Simulation summary

compound	symmetry	system	functional	remark	energy of substitution [eV]
CsCl-type TiRu	-	Y atom occupying a Ti lattice site (YTi), on 1 of 16 sublattice sites	hybrid DFT (HSE06)	doubtful: it includes the strain energy of another functional's geometry	2.0
YPd6Sb4	P-6m2	P atom occupying a Sb lattice site (PSb) (6-fold site), on 1 of 12 sublattice sites	r2SCAN+SOC	doubtful: it includes the strain energy of another functional's geometry	-0.2
Pt3Bi2Se2	I2_13	Br atom occupying a Se lattice site (BrSe), on 1 of 8 sublattice sites	r2SCAN+SOC	doubtful: it includes the strain energy of another functional's geometry	0.6
ordered Mg0.4Cd0.6Se	I-4m2	As atom occupying a Se lattice site (AsSe) (site 1 of 3), on 1 of 25 sublattice sites	DFT-LDA	doubtful: it includes the strain energy of another functional's geometry	2.2
TaSn2S2Se4	P3m1	N substituting for S (next to 3 Ta), 1 in 8	r2SCAN+D3(BJ)	-	0.7
SrCu2SnSb2	P-3m1	Te substituting for Sb, 1 in 8	hybrid DFT (HSE06)	-	-0.3
SnSiGe2	P3m1	Sb substituting for Sn (site 1 of 4), 1 in 12	SevenNet-0 (machine-learned potential)	-	0.2
ilmenite-type ZnTiO3	R-3	Ag substituting for Zn, 1 in 8	hybrid DFT (HSE06)	doubtful: it includes the strain energy of another functional's geometry	4.2
ZrNi8Zn3	P3m1	Cd atom occupying a Zn lattice site (CdZn) (next to 12 Ni, 1 Zn and 3 Zr), on 1 of 9 sublattice sites	N12	doubtful: it includes the strain energy of another functional's geometry	0.3
beta-Nb2C	P-31m	Pb substituting for Nb, 1 in 18	DFT-LDA	doubtful: it includes the strain energy of another functional's geometry	4.3
MgC2	P4_2/mnm	Ta atom occupying a Mg lattice site (TaMg), on 1 of 16 sublattice sites	DFT-LDA	doubtful: it includes the strain energy of another functional's geometry	1.2
hexagonal TiB2	-	Zn atom occupying a Ti lattice site (ZnTi), on 1 of 8 sublattice sites	hybrid DFT (HSE06)	doubtful: it includes the strain energy of another functional's geometry	5.4
La2RuNi3As4	C222	Ga atom occupying an As lattice site (GaAs) (site 2 of 3), on 1 of 12 sublattice sites	BEEF-vdW	doubtful: it includes the strain energy of another functional's geometry	0.3
K2WO3S	P-1	Sb atom occupying a S lattice site (SbS), on 1 of 4 sublattice sites	rev-vdW-DF2	doubtful: it includes the strain energy of another functional's geometry	3.6
Nb3Te4	P63/m	S substituting for Te (6-fold site), 1 in 16	DFT (r2SCAN)	-	-1.0
Zr4NiCu	I422	Ta atom occupying a Zr lattice site (TaZr), on 1 of 16 sublattice sites	DFT (r2SCAN)	-	0.5
D019 WIr3	-	Pt atom occupying an Ir lattice site (PtIr), on 1 of 18 sublattice sites	DFT-LDA	doubtful: it includes the strain energy of another functional's geometry	0.4
LiTlPb2O6	R3	Sc atom occupying a Pb lattice site (ScPb) (site 2 of 2), on 1 of 8 sublattice sites	r2SCAN+rVV10	doubtful: it includes the strain energy of another functional's geometry	-5.2
BaMgAg2In2	C2/m	Rb atom occupying a Ba lattice site (RbBa), on 1 of 4 sublattice sites	hybrid DFT (HSE06)	doubtful: it includes the strain energy of another functional's geometry	1.3
NiAs-type TiSe	-	Sb atom occupying a Ti lattice site (SbTi), on 1 of 18 sublattice sites	hybrid DFT (HSE06)	-	4.4
Cu2ZnSiS2Te2	Fmm2	As substituting for S, 1 in 8	DFT (PBEsol)	-	1.1
ordered InAs0.75Sb0.25	P1	Se atom occupying a Sb lattice site (SeSb), on 1 of 4 sublattice sites	PET-MAD-S 1.6 (machine-learned potential)	-	-0.9
Zr4CuP	P4/mcc	C substituting for P, 1 in 4	DFT (r2SCAN)	-	3.1
CaNb2Ru3	P4/mmm	Au atom occupying a Ru lattice site (AuRu) (14-fold site), on 1 of 12 sublattice sites	MS-B86bl	doubtful: it includes the strain energy of another functional's geometry	1.0